Relaxed structures from a DFT study of H on As's site in Al8SbAs7 (F-43m)

They can include metastable forms and reference structures, such as a clean host or a free molecule. Learned potentials proposed many of the starting structures, and made any amorphous part.

A periodic cell (Al32As27HSb4, charge -2), relaxed in DD-RSH-CAM:
64
Lattice="0 11.485 0 -11.485 0 0 0 0 11.485" pbc="T T T"
As -11.431 5.713 0.006
As -8.61 8.553 0
As -8.463 2.821 0.077
Sb -5.869 5.456 0.243
Al -4.563 1.639 1.287
Al -9.974 1.45 1.43
Al -1.409 4.272 1.403
Al -4.303 7.159 1.44
Al -7.179 10.02 1.405
Al -9.974 7.087 1.501
Al -1.562 10.018 1.477
Al -6.567 3.275 1.938
As -2.989 0.118 2.762
As -11.45 2.86 2.848
As -8.445 5.606 2.799
As -2.804 5.779 2.835
As -0.011 8.62 2.831
As -8.657 11.414 2.838
As -5.744 8.591 2.856
H -5.342 3.807 3.341
Al -7.353 1.745 3.947
Al -1.472 1.442 4.234
Al -9.948 4.304 4.214
Al -1.487 7.28 4.24
Al -4.292 10.07 4.192
Al -4.261 4.487 4.343
Al -7.225 7.137 4.274
Al -10.078 10.031 4.286
Sb -5.853 0.161 5.552
As -0.032 0.011 5.694
As -2.882 2.897 5.702
Sb -0.006 5.756 5.729
As -8.62 8.61 5.723
As -2.917 8.659 5.709
As -8.654 2.878 5.751
As -5.757 5.795 5.788
Al -10.069 1.432 7.144
Al -7.206 10.028 7.15
Al -1.444 10.055 7.138
Al -4.304 1.494 7.161
Al -7.175 4.276 7.173
Al -1.485 4.251 7.24
Al -9.968 7.214 7.243
Al -4.315 7.205 7.188
As -11.45 2.868 8.618
As -5.741 2.853 8.62
As -8.592 5.706 8.637
As -2.878 5.754 8.614
As -5.78 8.575 8.618
As -0.013 8.596 8.589
As -8.633 11.453 8.555
As -2.91 11.472 8.551
Al -1.496 1.475 9.932
Al -7.206 1.368 10.029
Al -4.273 4.283 10.031
Al -9.975 9.945 9.973
Al -4.315 9.996 10.005
Al -9.955 4.235 10.127
Al -7.179 7.097 10.104
Al -1.405 7.142 10.062
As -2.833 2.856 11.421
As -5.743 11.4 11.404
Sb -0.024 11.447 11.435
As -2.888 8.569 11.462
